r2SCAN with HSE06 band edges predicts that CdSe(10-10) contacted by HfGe2 (remark: this method failed a lab check: a barrier's change between two contacts on one III–V crystal; this method failed a lab check: a barrier's change between two nitrides or other such compounds on Si or Ge) has an n-type SBH of -0.48 eV and a p-type SBH of 1.89 eV.
r2SCAN predicts that Sn in place of Si at the interface of C54-TiSi2(111) on Si(001) (1.12×10¹⁴ per cm²) (remark: an idealized interface; this method failed its lab check) has a barrier height for electrons (Φ_B,n) of 0.33 eV and a φ_B,p of 0.45 eV.
r2SCAN with HSE06 band edges gives BeCo on β-Ga2O3(100) (remark: this method failed its lab check) an n-type SBH of -0.01 eV and a p-type SBH of 4.20 eV.
r2SCAN+rVV10 with HSE06 band edges predicts that the interface between Ir(111) and β-gallia-structured Al2O3(100) has an n-type SBH of 3.44 eV.
r2SCAN with HSE06 band edges predicts that 6H-SiC(0001) contacted by CuS (remark: this method failed its lab check) has an n-type SBH of 0.92 eV and a p-type SBH of 1.98 eV.
r2SCAN+rVV10 with HSE06 band edges gives the interface between Ir(001) and Pb-terminated PbTiO3(100) an n-type SBH of 1.63 eV.
r2SCAN with HSE06 band edges predicts that CdTe(110) contacted by LaPt2 (remark: this method failed its lab check) has an n-type SBH of 0.14 eV and a p-type SBH of 1.10 eV.
r2SCAN+rVV10 with HSE06 band edges gives an orthorhombic NiGe(011)/cubic GaP(110) stack (remark: this method failed a lab check: a barrier's change between two metals on one substrate) an n-type SBH of 1.38 eV and a p-type SBH of 0.83 eV.
r2SCAN with HSE06 band edges predicts that Mg2Y on 4H-SiC(000-1) (remark: this method failed its lab check) has an n-type SBH of 1.57 eV and a p-type SBH of 1.57 eV.
r2SCAN with HSE06 band edges gives Ir2Si on GaSb(110) (remark: this method failed its lab check) an n-type SBH of 0.23 eV and a p-type SBH of 0.30 eV.
r2SCAN with HSE06 band edges predicts that Mg2Er on AlGaN2(000-1) (remark: this method failed its lab check; 4f levels left out) has an n-type SBH of 1.99 eV and a p-type SBH of 2.19 eV.
r2SCAN with HSE06 band edges gives W on AlGaAs2(110) (remark: this method failed a lab check: a barrier's change between two contacts on one III–V crystal; this method failed a lab check: a barrier's change between two nitrides or other such compounds on Si or Ge) an n-type SBH of 0.69 eV and a p-type SBH of 1.04 eV.
r2SCAN+rVV10 with HSE06 band edges gives Pm-3m FeNi3(110) on P3121 Te(10-10) (remark: this method failed a lab check: a barrier's change between two metals on one substrate) an n-type SBH of 0.29 eV and a p-type SBH of 0.13 eV.
r2SCAN+rVV10 with HSE06 band edges predicts that the interface between Co(0001) and CdF2(111) has an n-type SBH of 0.78 eV.
r2SCAN with HSE06 band edges predicts that AlGaN2(0001) contacted by Hf2Ga (remark: this method failed its lab check) has an n-type SBH of 0.38 eV and a p-type SBH of 3.80 eV.
r2SCAN with HSE06 band edges gives AlGaN2(0001) contacted by Hf (remark: this method failed its lab check) an n-type SBH of 1.23 eV and a p-type SBH of 2.96 eV.